compound & symmetry & method & average volume per atom [Å3/atom] \\
\hline
Mn2Co2NiSn & P-3m1 & PBE & 13 \\
orthorhombic Co$_{4}$Pt & Pnma & PBE & 12 \\
monoclinic CuHgO$_{2}$ & P2$_{1}$/c & r2SCAN+rVV10 & 13 \\
hexagonal TlCdVO$_{4}$ & P6$_{3}$ & r2SCAN & 19 \\